compound; space group; functional; remark; formation energy per atom [eV atom⁻¹]
trigonal AsBrCd2; #156; PET-OMat-S (machine-learned potential); -; -0.39
LaLuTa2O8; P2; DFT-r2SCAN; -; -3.54
tetragonal As4BaCaPd4; #139; DFT-PBEsol; -; -0.73
tetragonal Co2Fe3Ni7; #115; SevenNet-0 (machine-learned potential); -; -0.02
hexagonal MoN3Ta2; #174; MS2; doubtful: it includes the strain energy of another functional's geometry; -0.83
hexagonal BiClGa2; #187; rev-vdW-DF2; -; -0.26
MgMn3V4O12; Im-3; DFT-PBE; -; -2.08
monoclinic cesium triiodogermanate (CsGeI3); #11; DFT (LDA); doubtful: it includes the strain energy of another functional's geometry; -1.05
rhombohedral Hf2O15Pb5Zr3; #160; DFT-PBE; -; -2.54
GaAlNAs; Pmm2; DFT-PBE; -; -0.33
trigonal AlGaN3Y; #156; PET-OMat-S (machine-learned potential); -; -0.97
tetragonal AlGaIn2N4; #82; MACE-MPA-0 (machine-learned potential); -; -0.46